Simulation summary

When Si substituting for Al in Pt3Al (Pm-3m) (1 in 8) is calculated with HSE06, the substitution energy is 1.34 eV.
When PbGe11O16 (C222) is calculated with HSE06, the calculated band gap is 1.75 eV.
When a substitutional beryllium impurity at the palladium site (next to 2 Pd and 8 Ti) in tetragonal Ti₃Pd₅ (P4/mmm) (5% Be) is calculated with HSE06, the density of states within about 0.4 eV of the Fermi level is 0.462 states/eV per atom.
When neutral cesium on the strontium site in tetragonal Cs₂Sr₂AsSb (P4mm) (24-atom cell) is calculated with PBEsol (remark: doubtful), the net spin moment of the cell is 0.327 μB and the largest spin moment on one atom is 0.081 μB.
We ran SOGGA on a tetragonal Zr₈Bi(001) slab (I4/mmm) (6.3 Å film) and found that its density of states within about 0.2 eV of the Fermi level is 1.356 states/eV per atom.
We ran r2SCAN-L on a neutral zinc monovacancy (12-fold site) in monoclinic Mg₇YZn₅ (Cm) (26-atom cell) and found that its density of states within about 0.4 eV of the Fermi level is 0.407 states/eV per atom.
We ran r²SCAN on tetragonal Ba₃AsClBr₂ (P4/mmm) and found that its volume is 40.4 Å³ per atom.
When a substitutional tellurium impurity at the arsenic site in hexagonal Rb₂NaAs (P6₃/mmc) (1 in 8) is calculated with optB88-vdW, the calculated gap between filled and empty levels is 0.000 eV.
We ran r2SCAN+rVV10 on a neutral palladium monovacancy in tetragonal Fe₂RhPd (P4/mmm) (32-atom cell, from the pure elements) (remark: doubtful: it includes the strain energy of another functional's geometry) and found that its formation energy is 2.42 eV.
We ran v2-sregTM on Co3Rh2NiAl6 (Immm) (remark: doubtful: the average over energy may be far from the value at the Fermi level itself, and can even change the other way) and found that its density of states within about 0.4 eV of the Fermi level is 0.469 states/eV per atom.
When the (10-10) surface of MgSn5 (P-62m) (4.9 Å film) is calculated with BEEF-vdW (remark: doubtful: it includes the strain energy of another functional's geometry), the surface energy is 0.35 J/m².
We ran BEEF-vdW on the (110) surface of MgGa5 (C2/m) (7.3 Å film) (remark: doubtful: it includes the strain energy of another functional's geometry) and found that its surface energy is 0.51 J/m².
When S substituting for O in rutile WO2 (P42/mnm) (25% S) is calculated with r²SCAN, the lattice constant a is 5.195 Å, the lattice constant c is 2.815 Å, the mean distance from the doped site to its 3 nearest neighbours is 2.309 Å and the change in volume per atom is 14.70 %.
We ran PBEsol on the (11-20) surface of Mg2NiO3 (P-3m1) (6.0 Å film) and found that its largest spin moment on one atom is 1.447 μB.
When neutral iridium on the aluminum site in trigonal Y₃IrAl₃SnGe (P3) (27-atom cell) is calculated with r²SCAN, the density of states within about 0.4 eV of the Fermi level is 0.313 states/eV per atom.
We ran r2SCAN+SOC on a tetragonal TaPd₂Zn(110) slab (P4/mmm) (8.0 Å film) and found that its calculated band gap is 0.00 eV.